Crystal & Symmetry & Functional & Net magnetic moment [μB per atom] \\
\hline
Ti2Co4Al3 & P-3m1 & HSE06 & 0.56 \\